non-polar Pbcn phase of HfO2 with 3.12% of the cations replaced by Sc and 3.12% by V, stress-free, one quasi-random Hf30ScVO64 cell by r²SCAN+rVV10 → effective coordination number of Sc 5.9, average bond distance of Sc to its bonded neighbors 2.103 angstrom, effective coordination number of Hf 5.8, average bond distance of Hf to its bonded neighbors 2.078 angstrom, effective coordination number of V 4.9, average bond distance of V to its bonded neighbors 1.848 angstrom